Calculated properties

ordered Sr₀.₅Ca₀.₅ScAsO in Pm, no. 6 was studied in rVV10, where its formation enthalpy equals -2.19 eV per atom.
Within DFT-r2SCAN, BaAl₃ in Pmmm, no. 47 (remark: doubtful) is found to have an avg. Fermi velocity vF of 8.179 10⁵ m/s.